Computed values

crystal, symmetry, functional, spectral reflectance R(λ) at 450 nm [%], spectral reflectance R(λ) at 550 nm [%], spectral reflectance R(λ) at 633 nm [%], spectral reflectance R(λ) at 650 nm [%]
TiRuGa, I4mm, r²SCAN, 52, 49, 49, 49
tetragonal intermetallic CaMg4In2, "P4_2/mnm, tetragonal", r²SCAN, 70, 70, 67, 68
tetragonal calcium rhodium platinum arsenide Ca2RhPt3As4, "P-4m2, tetragonal", r²SCAN, 35, 47, 59, 62
Er5Tl3, I4/mcm, r²SCAN, 30, 47, 56, 57
cubic intermetallic ScPtZn2, "Fm-3m, cubic", r²SCAN, 41, 57, 54, 52
monoclinic intermetallic Ca2MgGa2, "C2/m, monoclinic", r²SCAN, 49, 61, 62, 62
tetragonal intermetallic Ba2AgIn4Ga3, "P-4m2, tetragonal", r²SCAN, 60, 58, 61, 62
tetragonal intermetallic ZrNbMn2, "P4/mmm, tetragonal", r²SCAN, 46, 50, 52, 51
CaY2Cu9, R-3m, r²SCAN, 53, 65, 68, 69
orthorhombic hafnium copper oxide Hf3CuO, "Cmcm, orthorhombic", r²SCAN, 47, 49, 51, 51
monoclinic intermetallic SrPdSn, "C2/m, monoclinic", r²SCAN, 41, 51, 57, 58
tetragonal calcium manganese iron phosphide CaMnFeP2, "I-4m2, tetragonal", r²SCAN, 38, 44, 47, 45
Pd5Bi, C2/m, r²SCAN, 59, 62, 64, 64
tetragonal intermetallic LaMg2Ag4, "I4/mmm, tetragonal", r²SCAN, 57, 67, 67, 67
tetragonal intermetallic Zr2Nb2Rh, "I4/mmm, tetragonal", r²SCAN, 58, 59, 63, 63
orthorhombic titanium tantalum boride Ti4TaB6, "Cmmm, orthorhombic", r²SCAN, 46, 50, 51, 52